Computed values

- Ta2O5 (C2/m): LDA lattice constant a 7.086 Å, lattice constant b 7.557 Å, lattice constant c 3.783 Å, density 7.949 g/cm³, mean distance to the nearest neighbour 1.913 Å, β of the conventional cell 114.3 °; vs experiment: Ta2O5 (orthorhombic): density 8 g/cm³
- Ge$_3$C (P$\bar{6}$m2), (11$\bar{2}$0) face, film thickness 9.1 Å: PET-OMat-S (machine-learned potential) surface energy -0.10 J/m2
- NiS2O8 (R3), Cl substituting for O (site 4 of 8), 1 in 24: PBEsol+U net spin moment of the cell 1 μB, largest spin moment on one atom 1.407 μB
- wurtzite AlN, Cd$_\text{Al}$, 1/18 substitution: LDA net spin moment of the cell 0.969 μB, largest spin moment on one atom 0.061 μB
- TiV$_2$W$_3$N$_6$ (Imm2): LAK (remark: doubtful: it includes the strain energy of another functional's geometry) formation energy -0.86 eV/atom
- H$_2$Cd$_2$O$_2$BrCl (P3m1), Te$_\text{Br}$, 1/4 substitution: r²SCAN calculated widest gap near the Fermi level 0.877 eV, calculated gap between filled and empty levels 0.000 eV
- ZrNi$_4$As$_2$ (P4$_2$/mnm), (001) face, film thickness 7.4 Å: PET-OMat-S (machine-learned potential) surface energy 1.59 J/m2
- wolframite InNbO$_4$, (001) face, film thickness 10.3 Å: LDA electron affinity 4.39 eV